Calculations on Al$_{3}$AsGaSb$_{3}$ (No. 25) (+1.5% biaxial (100) strain at constant perpendicular cell length) with DFT-PBEsol (remark: without LO-TO splitting) yield a highest-frequency Γ mode without LO–TO splitting of 330 cm-1.
Calculations on Al$_{2}$PtYZn (No. 107) with DFT-PBEsol yield an incompressibility of 106 GPa.
With PET-OMAD-S (machine-learned potential), we obtain for ordered Ga$_{0.8}$In$_{0.2}$Sb (No. 44) (remark: without LO-TO splitting) a highest-frequency Γ mode without LO–TO splitting of 212 cm-1.
With r2SCAN+D3(BJ), we obtain for Ge3Ga3Sb3SeS2 (P31m) (-1% uniaxial strain along [11-20]) an atomic volume of 26.2 A^3/atom.